First-principles data

formula, space group, case, lab value, method, remark, theoretical E_g [eV]
HfRhZn₂, "Cmm2, no. 35", -, -, HSE06, -, 0.00
ordered Hf₀.₂₅Ti₀.₇₅As₀.₅P₀.₅, "P3m1, no. 156", -, -, HSE06, -, 0.00
ScAsSe, "Pnma, no. 62", -, -, HSE06, -, 0.40
Pd₂AuSn₄, "R3̄m, no. 166", -, -, MS-PBEl, -, 0.00
Hf2FePtSb2, I-42d, "(110) surface, 10.9 Å film", -, vdW-DF-cx, -, 0.00
Sn₃AsTe₂, "C2/m, no. 12", -, -, r²SCAN+rVV10, -, 0.00
Tl₂Cu₂HfS₄, "C2/m, no. 12", "(010) surface, 7.4 Å thick layer", -, HSE06, -, 2.29
Nb₂Pt, "I4/mcm, no. 140", "(101) surface, 6.0 Å thick layer", "bulk Nb2Pt (P42/mnm): band gap 0 eV (a metal, no gap)", HSE06, -, 0.00
Hf3S3Se2Te, R3, "sheet, 2 layers", -, HSE06+D3, -, 1.12
La₃Pt₃InSn₂, "Amm2, no. 38", -, -, GGA-PBEsol, -, 0.00
Mn2Fe3Ni2, C2/m, "(100) surface, 4.9 Å film", -, HSE06, not the ground state, 0.00
IrSn₂, "Fm3̄m, no. 225", "(311) surface, 9.6 Å thick layer", "bulk IrSn2 (Fm-3m): band gap 0 eV (a metal, no gap)", HSEsol, -, 0.00